bare Ir(111), ordered monolayer of the carboxylic acid C9H18O2 (R-COOH → RCOO* + ½ H2, R = octyl), 5.24 molecules per nm², 1 per cell by rev-vdW-DF2 (remark: this kind of calculation missed its lab check; such tilts were far too large) -> chain tilt angle from the surface normal 25 deg
adsorbate-free Rh(111) surface, ordered monolayer of the thiol C11H24S (R-SH → RS* + ½ H2, R = undecyl), 4.02 molecules per nm², 1 per cell by rev-vdW-DF2 (remark: this kind of calculation missed its lab check; such tilts were far too large) -> chain tilt angle from the surface normal 46 deg
bare Ni(111), ordered monolayer of the phosphonic acid C8H19O3P (R-PO(OH)2 → RPO3H* + ½ H2, R = octyl), 3.21 molecules per nm², 1 per cell by rev-vdW-DF2 (remark: this kind of calculation missed its lab check; such tilts were far too large) -> chain tilt angle from the surface normal 55 deg
adsorbate-free Pt(111) surface, ordered monolayer of the amine C8H19N (R-NH2 → RNH2*, R = octyl), 3.75 molecules per nm², 1 per cell by rev-vdW-DF2 (remark: this kind of calculation missed its lab check; such tilts were far too large) -> chain tilt angle from the surface normal 50 deg
bare rutile TiO$_2$(110), ordered monolayer of the alcohol C10H5F17O (R-OH → RO* + H*, R = 1H,1H,2H,2H-perfluorodecyl, H* on a surface anion), 2.61 molecules per nm², 1 per cell by rev-vdW-DF2 (remark: this kind of calculation missed its lab check; sensitive to the slab's thickness; such tilts were far too large) -> chain tilt angle from the surface normal 50 deg
bare w-ZnO(10$\bar{1}$0), ordered monolayer of the carboxylic acid C5H10O2 (R-COOH → RCOO* + H*, R = butyl, H* on a surface anion), 2.98 molecules per nm², 1 per cell by rev-vdW-DF2 (remark: this kind of calculation missed its lab check; such tilts were far too large) -> chain tilt angle from the surface normal 62 deg
adsorbate-free Al(111) surface, ordered monolayer of the carboxylic acid C13H10O2 (R-COOH → RCOO* + ½ H2, R = biphenyl-4-yl), 3.63 molecules per nm², 1 per cell by rev-vdW-DF2 (remark: this kind of calculation missed its lab check; such tilts were far too large) -> chain tilt angle from the surface normal 40 deg
dimerized Ge(100)-(2×1) with each dimer atom's dangling bond saturated by one H, ordered monolayer of the alkene C13H27N (Ge-H* + R-CH=CH2 → Ge-CH2CH2R*, R = 11-aminoundecyl), 3.13 molecules per nm², 1 per cell by rev-vdW-DF2 (remark: this kind of calculation missed its lab check; such tilts were far too large) -> chain tilt angle from the surface normal 57 deg
H-terminated (111) face of diamond, one H on every top C atom, ordered monolayer of the alkyne C20H38 (C-H* + R-C≡CH → C-CH=CHR*, R = octadecyl), 3.65 molecules per nm², 1 per cell by rev-vdW-DF2 (remark: this kind of calculation missed its lab check; such tilts were far too large) -> chain tilt angle from the surface normal 51 deg
adsorbate-free Cu(100) surface, ordered monolayer of the phosphonic acid C6H6F9O3P (R-PO(OH)2 → RPO3H* + ½ H2, R = 1H,1H,2H,2H-perfluorohexyl), 3.16 molecules per nm², 1 per cell by rev-vdW-DF2 (remark: this kind of calculation missed its lab check; such tilts were far too large) -> chain tilt angle from the surface normal 39 deg